the gas-phase dissociative ionization e⁻ + CuCp(NMe3) → CuCp⁺ + NMe3 + 2 e⁻ / B2GP-PLYP-D3(BJ)//ωB97X-D3(BJ) (remark: not checked against measurements) / thermochemical threshold energy at 0 K 9.27 eV
InGaZnO₄ in the amorphous state, In atom (neighbours O at 2.08, 2.22, 2.23 and 2.36 Å; H at 1.72 Å; nearest metal Zn at 2.93 Å; 1.72 Å from the defect) at an O vacancy holding two H (charge 0; as two H on metals; the missing O was bonded to 1 In and 2 Ga; nearest metals Ga at 2.0 Å, Ga at 2.0 Å, In at 2.4 Å, Zn at 2.9 Å and Zn at 3.0 Å) / LAK ΔSCF on r2SCAN geometries (remark: not checked against measurements; a learned potential made the glass) / core-level In 3d binding-energy shift (relative to its element's mean in the defect-free film) 0.09 eV
AlCTa₂ MAX phase / r2SCAN + Boltzmann transport (remark: this method missed its lab check) / electron mean free path at 295 K, as ρλ over the phonon-limited resistivity (along a) 10.5 nm / electron mean free path at 295 K, as ρλ over the phonon-limited resistivity (along c) 8.96 nm / current-weighted electron mean free path at 295 K (along a) 11.5 nm / current-weighted electron mean free path at 295 K (along c) 9.64 nm
As3≡Ga• dangling bond near the HfO₂/GaAs(110) interface, 1.0 Å into the GaAs from interface 2, the lower (110) face of GaAs against HfO2, total charge 0, reaction: Ga• + HF → Ga-F + H / r2SCAN+rVV10 (remark: one path at one site in one model; the released atom ends up bonded, not free; not checked against measurements) / energy of the initial state relative to the neutral dangling bond alone and HF in the gas -0.09 eV / energy of the final state relative to the neutral dangling bond alone and HF in the gas -1.01 eV / reaction energy from separated reactants to separated products 0.34 eV